| Formula | Space group | Case | Method | Remark | Result |
|---|---|---|---|---|---|
| wurtzite aluminum nitride | P6$_{3}$mc | Al-site As, charge -1, 1 unpaired electron, no free-carrier scattering, 1e20 defects/cm³, averaged over directions | PBEsol (partly with r²SCAN force constants) + T-matrix and Boltzmann transport | the same calculation in r2SCAN missed its lab check on dopants that give free carriers; the defect's scattering is probably a little low; leaves out scattering by the defect's spin or reorientation; from a small supercell, whose images affect the defect strongly | κ$_{ph}$ at room temperature for a 20 nm phonon-boundary scattering length 24.7 W/mK; κ$_{ph}$ at room temperature for a 100 nm phonon-boundary scattering length 44.0 W/mK; κ$_{ph}$ at room temperature for a 1000 nm phonon-boundary scattering length 61.6 W/mK |
| hexagonal La2O3 | P-3m1 | Co on La's site, net spin 3 μB at charge -1 and 2 μB at charge -2, in a metastable form at charge -2 | DFT (r2SCAN) | it has rearranged away from the named sites; from an extrapolated curve; such values missed their lab check | Franck–Condon energy E$_{FC}$ in final charge state -2, from the ground-state geometry of initial charge state -1 1.38 eV |
| gaseous Cr(CO)5(PH3) | - | name: pentacarbonyl(phosphine)chromium | ωB97M-V without VV10//ωB97X-D3(BJ) | not checked against measurements | static electronic polarizability (α$_{xx}$ + α$_{yy}$ + α$_{zz}$)/3 20.2 Å^3 |
| α-Al$_{2}$O$_{3}$ (0001) (hydroxylated, bridging OH: 15.3 nm⁻²) | - | C atom (bonded to 3 H and N; one of 6 alike) of intact adsorbed Ga(NMe2)3, coverage 0.73 per nm² | PBEsol ΔSCF on r²SCAN+rVV10 geometries | its lab check passed, but had no case like this | BE(C 1s) relative to E$_{vac}$ of the surface prior to adsorption (single-line experimental calibration) 289.76 eV |
| bare Ir(111) | - | ordered monolayer of the phosphonic acid C12H27O3P (R-PO(OH)2 → RPO3* + H2, R = dodecyl), 3.93 molecules per nm², 1 per cell | r²SCAN+rVV10 on rev-vdW-DF2 geometries | this kind of calculation missed its lab check; such changes were mostly too negative | work-function modification Δϕ due to the coating -1.61 eV |
| NiCp(NO) adsorbed on Si-terminated NiSi2(111) precovered with 5.2 I per nm² | - | 1.15 nm² cell | rev-vdW-DF2 | this method missed its lab check on clean surfaces; an adsorbed state may be short-lived; it binds differently on the clean surface | shift in adsorption energy vs. the clean surface (positive if weaker) 0.81 eV |
| amorphous Ga-Zn oxide (Ga:Zn = 5:1) | - | O atom (bonded to 2 Ga and 1 Zn; 2.82 Å from the defect) at an O vacancy holding two H (charge 0; as two H on metals; the missing O was bonded to 3 Ga; nearest metals Ga at 1.9 Å, Ga at 2.1 Å, Ga at 2.6 Å, Ga at 3.0 Å and Ga at 3.4 Å) | DFT (r2SCAN) | not checked against measurements; a learned potential made the glass; with the core hole its sign may differ | O 1s binding energy shift in the initial-state approximation, relative to the O mean in the pristine film -0.01 eV; initial-state O 1s core-level shift (CLS) from the same atom's binding energy in the pristine structure -0.27 eV |
| gaseous Y(C12H19N2)3 (C12H19N2 has SMILES CC(C)N=C(C#CC1CC1)[N-]C(C)C) | - | from the crystal with space group P-1, 2 formula units per primitive cell, hypothetical packing copied from the Ho analogue, an ordered model of a disordered crystal | rev-vdW-DF2 | - | electric dipole moment 1.48 D; average yttrium–nitrogen bond length 2.367 Å |